Calculated properties

formula & symmetry & case & functional & remark & result \\
\hline
BN & F-43m & vacancy of N, net spin 1 μB at charge 0 and 0 μB at charge -1 & r2SCAN meta-GGA & this method missed its lab check & transition level above valence band (0/-1) 4.18 eV; transition level below conduction band (0/-1) 0.81 eV \\
alpha-Al2O3 & R-3c & interstitial Fe, in its lowest form at each charge & DD-r2SCAN & the spin is unsure; not checked against measurements & transition level above valence band (+3/+2) 2.71 eV; pressure coefficient of the transition level's height above the valence band (+3/+2) -15 meV/GPa; pressure coefficient of the transition level's depth below the conduction band (+3/+2) 66 meV/GPa \\
orthorhombic Sb2Se3 & Pnma & Si on Se's site, on the 4c site with 3 Sb neighbours at a mean 2.87 Å & HSE06 hybrid DFT & - & transition level above valence band (+4/+2) 0.59 eV; transition level below conduction band (+4/+2) 0.85 eV; transition level above valence band (+2/0) 0.76 eV; transition level below conduction band (+2/0) 0.68 eV; transition level above valence band (0/-2) 1.03 eV; transition level below conduction band (0/-2) 0.41 eV \\
zinc-blende GaP & F-43m & Nb on Ga's site, in its lowest form at each charge & r2SCAN meta-GGA & not checked against measurements & transition level above valence band (+1/0) 0.30 eV; pressure coefficient of the transition level's height above the valence band (+1/0) -8 meV/GPa; pressure coefficient of the transition level's depth below the conduction band (+1/0) -12 meV/GPa \\
stibnite Sb2S3 & Pnma & interstitial Mo & DD-RSH-CAM & a lower state may be missing; less sure for a partly filled d or f shell; this method missed its lab check & transition level above valence band (+5/+3) 0.36 eV; transition level below conduction band (+5/+3) 1.46 eV \\
HfZrO₄ & Cmmm, No. 65 & Ce on the Hf site & DD-RSH-CAM & less sure for a partly filled d or f shell; not checked against measurements & transition level above valence band (0/-1) 4.16 eV; transition level below conduction band (0/-1) 2.36 eV \\
β-Si₃N₄ & - & Ti-C pair (Ti_Si–C_Si), spin state with total moment 0 μB for defect charge -2 and 1 μB for defect charge -3, metastable form of the defect at charge -2 & DD-r2SCAN & it has rearranged away from the named sites & transition level above valence band (-2/-3) 4.86 eV; transition level below conduction band (-2/-3) 2.09 eV \\
β-Ga2O3 & C2/m & N on O's site next to interstitial H, on the O site with 3 Ga neighbours at a mean 1.87 Å, net spin 1 μB at charge +1 and 0 μB at charge 0, in a metastable form at charge 0 & HISS & one charge is never the lowest (negative U); this method missed its lab check & transition level above valence band (+1/0) 3.34 eV; transition level below conduction band (+1/0) 2.05 eV \\